Crystal & System & Theory & Remark & Solution energy of Nd taking up hexagonal Nd2O3 and giving off monoclinic HfO2 [eV per Nd] & Vacuum-level offset relative to its undoped value (high-E_vac face minus low-E_vac face, labelled prior to doping) [eV] \\
\hline
freestanding Hf0.5Zr0.5O2 membrane with (100) faces and 6 cation layers, derived from the polar oIII polymorph (Pca2_1) & P ∥ c, alternating Hf/Zr planes, 1×2 supercell, unpassivated, 2 Nd_Hf + 1 V_O per 51 Å² cell, dopants in the subsurface cation layer of the face with the lower pre-doping vacuum level & PBEsol on r2SCAN+rVV10 geometries & not checked against measurements; the doped film is only metastable & 0.582 & 0.78 \\